Computed values

Crystal	Space group	System	Theory	Remark	Result	experimental value
monoclinic NbTeI<sub>3</sub>	P2/c	two-dimensional structure, 1-layer	LDA	doubtful	hole effective mass m<sub>h</sub>* harmonically averaged over directions 0.835 m_0	-
KNaPdS2	Cmc21	-	r²SCAN-L	doubtful	hole effective mass m<sub>h</sub>* harmonically averaged over directions 2.699 m_0	-
rhombohedral CaSrNCl	R3m	-	LDA	doubtful	hole effective mass m<sub>h</sub>* harmonically averaged over directions 2.540 m_0	-
orthorhombic TaLaN<sub>2</sub>O	Pbcm	-	r²SCAN	-	hole effective mass m<sub>h</sub>* harmonically averaged over directions 2.350 m_0	-
rhombohedral bismuth telluride	R3m	-	LDA	doubtful: the gap is so narrow that the bands may be inverted	hole effective mass m<sub>h</sub>* harmonically averaged over directions 0.153 m_0	Bi2Te3 (R-3m): hole mass = 0.21 m_e (300 K)
monoclinic Zr<sub>2</sub>HfS<sub>3</sub>Se<sub>3</sub>	Cm	-	r²SCAN+D3(BJ)	-	hole effective mass m<sub>h</sub>* harmonically averaged over directions 0.347 m_0	-
half-Heusler RhHfAs	F-43m	-	GAM	-	hole effective mass m<sub>h</sub>* harmonically averaged over directions 0.230 m_0; G<sub>Hill</sub> 52.10 GPa; E<sub>VRH</sub> 138.5 GPa; C11 178.6 GPa; C12 113.1 GPa	-
monoclinic ordered Ca<sub>2</sub>Al<sub>1.5</sub>Ga<sub>0.5</sub>O<sub>5</sub>	Cm	-	r²SCAN	doubtful	hole effective mass m<sub>h</sub>* harmonically averaged over directions 1.297 m_0	-
monoclinic Al<sub>4</sub>GaInP<sub>2</sub>Sb<sub>4</sub>	Cm	-	optB86b-vdW	-	hole effective mass m<sub>h</sub>* harmonically averaged over directions 0.160 m_0	-
cubic CaHfIrGa intermetallic	F-43m	-	TM	-	hole effective mass m<sub>h</sub>* harmonically averaged over directions 0.568 m_0	-
monoclinic copper manganese bismuth selenide (CuMnBiSe<sub>3</sub>)	P2<sub>1</sub>/m	-	r²SCAN	not the ground state; doubtful: the gap is so narrow that the bands may be inverted	hole effective mass m<sub>h</sub>* harmonically averaged over directions 0.788 m_0	-
orthorhombic ZnLi<sub>2</sub>GeS<sub>4</sub>	Fmm2	-	r²SCAN	doubtful	hole effective mass m<sub>h</sub>* harmonically averaged over directions 1.377 m_0	-